At the PBEsol on r2SCAN geometries level, the bismuth–vacancy pair moving on the nitrogen sublattice in tetragonal TiAlN₂ (I4₁/amd, #141) (an ordered alloy) (remark: not checked against measurements; activation energies built on it missed their lab check) shows an activation energy for migration within the (001) plane of 3.45 eV, an upper bound on the barrier to 3D long-range migration, Em of 3.49 eV and an E_saddle,max (solute hops) − E_min (solute–vacancy pair) of 2.39 eV.
At the hybrid DFT (HSE06) level, Cu on B's site in c-BN (charge 0, spin 1, about C2v symmetry, nucleus: N with 4 B at 1.55 to 1.57 Å, 4.02 Å from the atom with the most spin, mean of 4 alike) shows a ¹⁴N HFC principal value Aii (lowest in magnitude) of 1.48 MHz, a ¹⁴N A-tensor eigenvalue of intermediate magnitude of 1.49 MHz, a principal ¹⁴N hyperfine coupling constant of largest magnitude of 3.84 MHz and a part of the ¹⁴N hyperfine constant a_iso due to core-electron spin polarization of -0.67 MHz.
At the hybrid DFT (HSE06) level, a near-interface C dangling-bond defect (three Si neighbors) in the polar-face SiO₂/4H-SiC stack after substitution of As for the undercoordinated atom (0.9 Å into the 4H-SiC from interface 2, the C face, (000-1), of 4H-SiC against SiO2) (remark: one site in one model) shows a net spin moment, q = 0 of 0.00 μ_B, a d(As–Si), shortest bond of the As atom, q = 0 of 2.259 Å and an IAO charge of the As atom, charge state 0 of -0.20 e.
At the LAK on r2SCAN geometries level, an O atom (bonded to 4 In; 3.00 Å from the defect) at an O vacancy with one H 2.5 Å away (charge -1; as H on metal; the missing O was bonded to 4 In; the metals nearest to the vacant site are In at 1.9 Å, In at 2.0 Å, In at 2.0 Å, In at 2.4 Å and In at 3.7 Å) in amorphous indium gallium zinc oxide with an atomic ratio of In:Ga:Zn = 4:1:1 (remark: such values missed their lab check; a learned potential made the glass; the structure isn't a minimum in HSE06; it may ionize in a larger cell; metals trap two of the electrons, and in HSE06 such forms are almost never as stable as charge +1; includes a lasting rearrangement of the glass; the sign means little, as η is near 1) shows a ¹⁷O QCC (C_Q) of -2.10 MHz.
According to rev-vdW-DF2, an ordered monolayer of the amine C4H11N (R-NH2 → RNH2*, R = butyl) on Ir(111) (clean surface) (3.93 molecules per nm², 1 per cell) (remark: this kind of calculation missed its lab check) has a monolayer thickness (top atom of the uncoated surface to top atom of the molecules, excluding H) of 5.4 Å.
At the HISS level, B on Ge's site in alpha-quartz GeO2 (P3121) (net spin 2 μB at charge +1 and 1 μB at charge 0, in a metastable form at charge 0) (remark: the same atoms are lower as another defect; the carrier changes its orbital on the way; a real capture probably passes through an excited state; such barriers missed their lab check, and real ones can be far lower) shows an activation barrier for capture of a hole at charge 0, Marcus model of 0.05 eV.
According to LAK on r2SCAN geometries, a Ga atom (bonded to 4 O at 1.80 to 1.89 Å) in a-Ga-Zn-O (cation ratio Ga:Zn = 5:1) (defect-free, quenched sample 6) (remark: such values missed their lab check; a learned potential made the glass; the sign means little, as η is near 1) has a quadrupole interaction constant C_Q of the ⁷¹Ga nucleus of -15.4 MHz.
According to RPBE ΔSCF on r2SCAN+rVV10 geometries, an O atom (bonded to C and Si, and to Ti of the surface; O-C 1.43 Å, O-Si 1.70 Å, O-surface Ti 2.21 Å) of intact adsorbed Si(OEt)4 on bare TiN(100) (coverage 0.86 per nm²) (remark: its lab check passed, but had no case like this; the hole is probably overscreened in this small cell) has an O 1s core-level binding energy (CLBE, Fermi-level reference, aligned to one measured peak) of 533.34 eV.
According to hybrid DFT (HSE06), B on Si's site next to O on N's site in Si2N2O (Cmc21) (charge +1, spin 1/2, about C1 symmetry, nucleus: N with 1 B at 1.55 Å and 2 Si at 1.82 to 1.84 Å, with the most spin) has a ¹⁴N HFC principal value Aii (lowest in magnitude) of -6.83 MHz, a ¹⁴N A-tensor eigenvalue of intermediate magnitude of -7.12 MHz, a principal ¹⁴N hyperfine coupling constant of largest magnitude of 109 MHz and a part of the ¹⁴N hyperfine constant a_iso due to core-electron spin polarization of -38.7 MHz.
At the G0W0@ωB97X-D3(BJ)//ωB97X-D3(BJ) level, gaseous In(C5Me5)Me2 (name: dimethyl(pentamethylcyclopentadienyl)indium) (remark: not checked against measurements) shows an ionization energy of occupied level 14, counted from the highest, degenerate levels grouped of 16.5 eV, an ionization energy of occupied level 15, counted from the highest, degenerate levels grouped of 19.5 eV, an ionization energy of occupied level 16, counted from the highest, degenerate levels grouped of 21.3 eV, an ionization energy of occupied level 17, counted from the highest, degenerate levels grouped of 22.4 eV, an ionization energy of occupied level 18, counted from the highest, degenerate levels grouped of 22.7 eV and an ionization energy of occupied level 19, counted from the highest, degenerate levels grouped of 23.5 eV.
According to HISS, a near-interfacial V_Si center in an Al₂O₃-on-Si(001) stack (0.4 Å into the Si from interface 2, the lower (001) face of Si against Al2O3, at a site bonded to 2 O + 2 Si) (remark: one site in one model; includes a wider rearrangement of the stack; the carrier is trapped on other atoms nearby; its rebonding leaves an atom further out short of a bond; not converged with the cell's size; the same calculation in HSE06 missed its lab check) has a thermodynamic transition level ε(+1/0) relative to the Si valence band maximum of 0.02 eV.
At the DD-r2SCAN level, a calcium–calcium defect pair (CaAl–CaAl) in corundum (aluminum oxide) (in its lowest form at each charge) (remark: not checked against measurements) shows a transition level ε(0/1-) measured from the VBM of 2.39 eV, a pressure coefficient of the (0/-1) transition level relative to the valence band maximum of -6 meV/GPa and a pressure coefficient of EC − ε(0/-1) of 57 meV/GPa.
According to harmonic transition-state theory on rev-vdW-DF2, the dissociation of adsorbed O₃ into O₂* and O* on Rh(211) bearing 1.7 hexafluoroacetylacetonate per nm² (1.78 nm² cell, hfac: hexafluoroacetylacetonate) (remark: this method missed its lab check on clean surfaces' barriers; it may split as it lands; the layer has a lower arrangement that the search missed; the search may have missed a lower arrangement of the layer) has a log10(kf/s⁻¹) at 200 °C of 12.7, a log10(kf/s⁻¹) at 300 °C of 12.7 and a log10(kf/s⁻¹) at 400 °C of 12.7.
According to PBEsol ΔSCF on r2SCAN+rVV10 geometries, an N atom (bonded to 2 H and C, and to Si of the surface) of intact adsorbed aniline on adsorbate-free (100) surface of Si₀.₅Ge₀.₅ with p(2×2)-ordered tilted dimers (coverage 0.82 per nm²) (remark: not checked against measurements; one random arrangement of the alloy) has a N 1s core-level shift with respect to N bound to 2 H and C in gaseous aniline of 0.90 eV.
At the LAK on r2SCAN geometries level, BP (F-43m) at a substitutional C doping level of 6.7×10²⁰ cm⁻³ (B-site dopant fraction x = 1.56%) (periodic array of neutral dopants, at the undoped r2SCAN lattice, no spin-orbit coupling) (remark: not checked against measurements) shows a Fermi level relative to the conduction band minimum of the undoped host at the same electron concentration with a jellium background of 0.188 eV.
According to DD-PBE0 on HSE06 geometries, indium substituting for hafnium (InHf) in ferroelectric orthorhombic hafnia (charge +1, spin 1, about C1 symmetry, nucleus: O with 2 Hf at 2.03 to 2.14 Å, 1 O at 2.34 Å and 1 In at 2.44 Å, 2.97 Å from the atom with the most spin) (remark: a lower, rearranged state exists; the electron may be partly the host's own) has a Fermi contact hyperfine coupling a_iso of ¹⁷O of -19.0 MHz, a ¹⁷O dipolar hyperfine coupling T (A∥ = a_iso + 2T) of -40.9 MHz, a nuclear quadrupole coupling constant of ¹⁷O of -9.13 MHz and a ∫(ρ↑ − ρ↓) dV over the atom's Voronoi cell of 0.516 electrons.